clean Ru(0001), C atom (in C9H9O3Ru; bonded to 2 H and C, and to Ru of the surface) of the adsorbed product of the step Ru(dmbd)(CO)3 → C9H9O3Ru* + H* (Ru(dmbd)(CO)3 dissociates at a C-H bond of one of the diene's methyls; dmbd = 2,3-dimethylbutadiene), coverage 0.99 per nm² by r2SCAN ΔSCF on r2SCAN+rVV10 geometries (remark: not checked against measurements; the product may have lower forms) => core-level C 1s binding-energy shift (relative to C bonded to 2 H, C and Ru in gaseous Ru(dmbd)(CO)3, after adding the adsorbate-free surface's work function) -1.22 eV, initial-state part of the C 1s shift (relative to C bonded to 2 H, C and Ru in gaseous Ru(dmbd)(CO)3, after adding the adsorbate-free surface's work function) 0.88 eV, final-state (screening) part of the C 1s shift (relative to C bonded to 2 H, C and Ru in gaseous Ru(dmbd)(CO)3, after adding the adsorbate-free surface's work function) -2.10 eV
clean W(110), reaction SiMe3(NMe2) → C5H14NSi* + H* (by C-H scission; SiMe3(NMe2) = (dimethylamino)trimethylsilane), 1.13 nm² cell, gas at 10 Pa by transition-state theory on r2SCAN+rVV10 (remark: this method missed its lab check on sticking probabilities) => Arrhenius activation energy of the reaction from the adsorbed state (250 °C) 0.21 eV, log10 of the prefactor of the reaction from the adsorbed state in s⁻¹ (250 °C) 12.1, log10 of the rate constant of the reaction from the adsorbed state in s⁻¹ (250 °C) 10.0, log10 of the reverse rate constant in s⁻¹ (250 °C) -1.4, log10 of the reaction probability per collision (250 °C) 0.0